| Crystal | Space group | Case | Functional | Result |
|---|---|---|---|---|
| GeTa | #225 | - | WC | V/N 18 Å³ per atom |
| HLi₂PPb | #63 | - | r2SCAN | density ρ 5.146 g cm⁻³; avg. NN distance rNN 2.183 Å; unit-cell edge length a 4.180 Å; b 11.10 Å; unit cell dimension c 7.039 Å; ⟨dNN⟩ (Pb site, 4-fold coordination) 2.730 Å |
| Cs2NaZnF6 | Fm-3m | +1% biaxial strain in the (111) plane | PET-OMAD-S (machine-learned potential) | V/N 16 Å³ per atom |
| NiPtSi₂ | #26 | on the lattice of IrPtSi2 | r2SCAN | Debye temperature ΘD from the average sound velocity 381.8 K |